DFT results

r²SCAN run on La2Pt [R-3m] finished: bulk elastic modulus = 24 GPa
r2SCAN+U run on Li7Fe4O12 [P1] finished: net magnetic moment μ = 0.00 Bohr magnetons per atom
HSE run on KNaB2O4 [Pmn21] finished: calculated Eg = 5.70 eV
PBEsol+DMFT at 600 K with a fixed double counting run on Li4Mn2P3 [Imm2], double counting: fixed, kelvin: 600 finished: spectral weight on magnetic ions normalised to the total at the poorer edge of the DMFT energy gap, assigned 0 if there is no gap or a broad band sets it = 0.0 %
GGA-PBE run on Tm2Zr3Pd10Sn5 [R-3m] finished: bulk elastic modulus = 124 GPa
HSE run on LiCuTe [F-43m] finished: calculated Eg (direct) = 2.20 eV
PBE+U run on FeRuF6 [P-1] finished: volume per atom = 14.1 A^3/atom
r²SCAN run on HfBe2 [P6/mmm], without spin polarization finished: volume per atom = 13.1 A^3/atom